Calculated properties

Formula	Symmetry	Theory	Result
La2NiRh4Sb3	P-4m2	r2SCAN	states at Fermi level with spin-orbit coupling 0.66 per eV per atom
La3NSb	P4/mbm	r²SCAN+rVV10	states at Fermi level with spin-orbit coupling 0.66 per eV per atom
InIr4Ti3	P4/mmm	r2SCAN	states at Fermi level with spin-orbit coupling 0.46 per eV per atom
MnS4Sn2	Imma	r2SCAN	states at Fermi level with spin-orbit coupling 0.35 per eV per atom
AlGaIrRu	Pmmm	r2SCAN	states at Fermi level with spin-orbit coupling 0.33 per eV per atom
YZrTe3	P21/m	r²SCAN+rVV10	states at Fermi level with spin-orbit coupling 0.13 per eV per atom
HfMn2Al5	I4/mmm	r2SCAN	states at Fermi level with spin-orbit coupling 0.34 per eV per atom; cohesive energy with spin-orbit coupling 4.19 eV/atom
Hf4InTe8	R-3m	r²SCAN+rVV10	states at Fermi level with spin-orbit coupling 0.35 per eV per atom
YPt6Al	P4/mmm	r2SCAN	states at Fermi level with spin-orbit coupling 0.70 per eV per atom; cohesive energy with spin-orbit coupling 5.66 eV/atom
Au2SbZn2	I4/mmm	r2SCAN	states at Fermi level with spin-orbit coupling 0.33 per eV per atom
Ni2SnY2	P4/mbm	r2SCAN	states at Fermi level with spin-orbit coupling 0.53 per eV per atom
In2LaPdPt	P4/nmm	r2SCAN	states at Fermi level with spin-orbit coupling 0.63 per eV per atom
Cu4HfSi4Zr2	Immm	r2SCAN	states at Fermi level with spin-orbit coupling 0.43 per eV per atom; cohesive energy with spin-orbit coupling 5.25 eV/atom
CePdSe3Tl	P2_1/m	r²SCAN+rVV10	states at Fermi level with spin-orbit coupling 0.29 per eV per atom
Ir2Sc3Zn	P4/mmm	r2SCAN	states at Fermi level with spin-orbit coupling 0.29 per eV per atom; cohesive energy with spin-orbit coupling 5.27 eV/atom
AlNi4Pt	C2/m	r2SCAN	states at Fermi level with spin-orbit coupling 0.90 per eV per atom; cohesive energy with spin-orbit coupling 4.83 eV/atom
IrSb	P6_3/mmc	r2SCAN	states at Fermi level with spin-orbit coupling 0.47 per eV per atom
NiPaS5U2	Cmc2_1	r2SCAN	states at Fermi level with spin-orbit coupling 0.39 per eV per atom
CaGaGePt2	P4/nmm	r2SCAN	states at Fermi level with spin-orbit coupling 0.41 per eV per atom
Mn3S6Tl2	C2/m	r2SCAN	states at Fermi level with spin-orbit coupling 0.37 per eV per atom
Ge2Pt2Tb	P4/nmm	r2SCAN	states at Fermi level with spin-orbit coupling 0.51 per eV per atom
As2HfY	R-3m	r2SCAN	states at Fermi level with spin-orbit coupling 0.39 per eV per atom
Ag6RaSe4	I4/mmm	r2SCAN	states at Fermi level with spin-orbit coupling 0.00 per eV per atom
AuNa2Sn3	P6_3/mmc	r2SCAN	states at Fermi level with spin-orbit coupling 0.16 per eV per atom